{"formula": "Au2NpGe2", "sg": "I4/mmm", "xc": "HSE", "remark": "not the ground state; doubtful: the cells may be in different spin or electronic states, so their differences needn't come from the stated change", "density of states within about 0.2 eV of the Fermi energy [states/eV per atom]": 0.698, "spin polarisation of the electronic states near the Fermi level [%]": 71.26, "highest spin magnetic moment among all atomic sites [μB]": 3.925}
{"formula": "Ti5Mo4Fe", "sg": "P4/mmm", "xc": "r²SCAN", "density of states within about 0.2 eV of the Fermi energy [states/eV per atom]": 1.304}
{"formula": "Al3Au2PtZr2Hf", "sg": "Amm2", "case": "-4.5% isotropic strain within the (001) plane", "xc": "rSCAN", "density of states within about 0.2 eV of the Fermi energy [states/eV per atom]": 0.314}
{"formula": "VZrHfSe6", "sg": "P312", "xc": "rev-vdW-DF2", "density of states within about 0.2 eV of the Fermi energy [states/eV per atom]": 0.517, "spin polarisation of the electronic states near the Fermi level [%]": 81.28, "highest spin magnetic moment among all atomic sites [μB]": 1.268}
{"formula": "Hf6Ga2C", "sg": "P4/mmm", "xc": "r²SCAN", "density of states within about 0.2 eV of the Fermi energy [states/eV per atom]": 0.734, "modulus of rigidity (Hill average) [GPa]": 72.18, "Young's modulus E in the Hill approximation [GPa]": 183.9, "elastic constant C11 [GPa]": 242.3, "elastic constant C12 [GPa]": 82.81, "elastic constant C13 [GPa]": 94.12}
{"formula": "AlFeGe", "sg": "P42/mmc", "xc": "r²SCAN", "density of states within about 0.2 eV of the Fermi energy [states/eV per atom]": 0.547, "modulus of rigidity (Hill average) [GPa]": 88.43, "Young's modulus E in the Hill approximation [GPa]": 221.5, "total energy with respect to the P4/nmm structure [meV/atom]": 93.38, "ν_H": 0.252, "longitudinal wave speed c_L in a polycrystal [km/s]": 6.688}
{"formula": "ScHf2N", "sg": "P63/mmc", "xc": "rMS-RPBEl", "density of states within about 0.2 eV of the Fermi energy [states/eV per atom]": 0.892}
{"formula": "CrNb5", "sg": "Cmmm", "case": "-2% isotropic strain within the (001) plane", "xc": "r²SCAN", "density of states within about 0.2 eV of the Fermi energy [states/eV per atom]": 1.139, "energy relative to the unstrained structure [meV/atom]": 12.34, "mean in-plane stress (negative in compression) [GPa]": -5.856}
{"formula": "HfLa2O2", "sg": "I4/mmm", "xc": "HSE", "density of states within about 0.2 eV of the Fermi energy [states/eV per atom]": 0.718}
{"formula": "Ag2BaGe2", "sg": "I4/mmm", "case": "under uniaxial strain of +0.8% in the [100] direction", "xc": "GGA-PBEsol", "density of states within about 0.2 eV of the Fermi energy [states/eV per atom]": 0.359, "energy relative to the unstrained structure [meV/atom]": 0.349, "longitudinal stress in uniaxial tension (+) or compression (−) [GPa]": 0.750}
{"formula": "La3Pt2CuIn3", "sg": "P-62m", "case": "+3% shear strain between [0001] and [1-100]", "xc": "HSE", "density of states within about 0.2 eV of the Fermi energy [states/eV per atom]": 0.472, "energy relative to the unstrained structure [meV/atom]": 3.256, "tangential stress [GPa]": 1.472}
{"formula": "Pd6CoFe", "sg": "P4/mmm", "case": "-0.75% isotropic strain within the (001) plane", "xc": "GGA-PBEsol", "density of states within about 0.2 eV of the Fermi energy [states/eV per atom]": 1.318, "spin polarisation of the electronic states near the Fermi level [%]": -61.86, "highest spin magnetic moment among all atomic sites [μB]": 3.190, "magnetocrystalline anisotropy energy (positive for an easy axis) [meV/atom]": -0.028, "MAE density (easy axis if positive) [MJ/m³]": -0.322, "local orbital moment on the most magnetic species [μB]": 0.071}
{"formula": "Sn2Cd2Se3Te", "sg": "P4mm", "case": "lattice parameters set to Pb2Sn2Se3Te values", "xc": "HSE", "density of states within about 0.2 eV of the Fermi energy [states/eV per atom]": 0.057}
{"formula": "V2PdAsTe", "sg": "P21/m", "xc": "r²SCAN", "density of states within about 0.2 eV of the Fermi energy [states/eV per atom]": 0.687}
{"formula": "LaCa3S4", "sg": "Cmmm", "xc": "vdW-DF2", "density of states within about 0.2 eV of the Fermi energy [states/eV per atom]": 0.271}
{"formula": "Sc4SnSe3", "sg": "Cmmm", "case": "-2.25% biaxial strain in the (010) plane, other dimensions held", "xc": "r²SCAN", "density of states within about 0.2 eV of the Fermi energy [states/eV per atom]": 0.426, "mean in-plane stress (negative in compression) [GPa]": -5.443}
{"formula": "NiCo2W", "sg": "P4/mmm", "case": "uniaxial [001] strain of +2.4%, laterally clamped", "xc": "BEEF-vdW", "remark": "doubtful: the average over energy may be far from the value at the Fermi level itself, and can even change the other way", "density of states within about 0.2 eV of the Fermi energy [states/eV per atom]": 0.632}
{"formula": "Cu2IrCoHf2Sc2", "sg": "P-4m2", "xc": "optPBE-vdW", "density of states within about 0.2 eV of the Fermi energy [states/eV per atom]": 0.742}
{"formula": "Ga2Te3", "sg": "Fmm2", "xc": "TASK", "density of states within about 0.2 eV of the Fermi energy [states/eV per atom]": 0.375}
{"formula": "Hf4GaC2Te", "sg": "P-6m2", "xc": "GGA-PBEsol", "density of states within about 0.2 eV of the Fermi energy [states/eV per atom]": 0.212}
{"formula": "Pt2PdFe2Mn", "sg": "P4mm", "case": "lattice parameters set to MnFe2PdNi2 values", "xc": "HSEsol", "density of states within about 0.2 eV of the Fermi energy [states/eV per atom]": 0.296, "spin polarisation of the electronic states near the Fermi level [%]": -46.04, "highest spin magnetic moment among all atomic sites [μB]": 4.175}
{"formula": "NbCo", "sg": "Pm-3m", "xc": "DFT-LDA", "density of states within about 0.2 eV of the Fermi energy [states/eV per atom]": 1.623, "mean carrier speed at the Fermi energy [10⁵ m/s]": 2.562, "spin polarisation of the electronic states near the Fermi level [%]": -10.40, "highest spin magnetic moment among all atomic sites [μB]": 1.196}
{"formula": "Cu4AuRh", "sg": "Pmmm", "case": "-3% isotropic strain within the (001) plane", "xc": "optPBE-vdW", "density of states within about 0.2 eV of the Fermi energy [states/eV per atom]": 0.665}
{"formula": "In3Ag2Co2Sb3", "sg": "P3m1", "xc": "r²SCAN", "density of states within about 0.2 eV of the Fermi energy [states/eV per atom]": 0.500, "modulus of rigidity (Hill average) [GPa]": 23.76, "Young's modulus E in the Hill approximation [GPa]": 64.47, "elastic constant C11 [GPa]": 110.5, "elastic constant C12 [GPa]": 72.82, "elastic constant C13 [GPa]": 57.64}
{"formula": "BaAu", "sg": "Pnma", "case": "-0.75% uniaxial strain along [010]", "xc": "r²SCAN", "density of states within about 0.2 eV of the Fermi energy [states/eV per atom]": 0.632, "energy relative to the unstrained structure [meV/atom]": 0.098, "longitudinal stress in uniaxial tension (+) or compression (−) [GPa]": -0.164}
{"formula": "Sc6Mg2O", "sg": "Fm-3m", "case": "-3.6% biaxial strain in (001), no Poisson relaxation", "xc": "HSE", "density of states within about 0.2 eV of the Fermi energy [states/eV per atom]": 0.680, "energy relative to the unstrained structure [meV/atom]": 27.52, "mean in-plane stress (negative in compression) [GPa]": -6.396}
{"formula": "Ni5Pd2Fe", "sg": "I4/mmm", "xc": "SOGGA", "density of states within about 0.2 eV of the Fermi energy [states/eV per atom]": 0.934, "spin polarisation of the electronic states near the Fermi level [%]": -57.30, "highest spin magnetic moment among all atomic sites [μB]": 2.833, "magnetocrystalline anisotropy energy (positive for an easy axis) [meV/atom]": -0.041, "MAE density (easy axis if positive) [MJ/m³]": -0.570, "local orbital moment on the most magnetic species [μB]": 0.050}
{"formula": "Al3CuPtRh", "sg": "Pmm2", "xc": "BEEF-vdW", "density of states within about 0.2 eV of the Fermi energy [states/eV per atom]": 0.536}
{"formula": "Cu4Al", "sg": "I4/m", "xc": "DFT-LDA", "density of states within about 0.2 eV of the Fermi energy [states/eV per atom]": 0.289}
{"formula": "IrSnSSe3", "sg": "Pm", "xc": "rVV10", "density of states within about 0.2 eV of the Fermi energy [states/eV per atom]": 0.484, "modulus of rigidity (Hill average) [GPa]": 27.12, "Young's modulus E in the Hill approximation [GPa]": 69.65, "ν_H": 0.284}
{"formula": "MoSnPtTe6", "sg": "P3m1", "xc": "r2SCAN+rVV10", "density of states within about 0.2 eV of the Fermi energy [states/eV per atom]": 0.507}
{"formula": "W3VHf2", "sg": "P4/mmm", "case": "lattice parameters set to Ta2VW3 values", "xc": "GGA-PBEsol", "density of states within about 0.2 eV of the Fermi energy [states/eV per atom]": 1.251}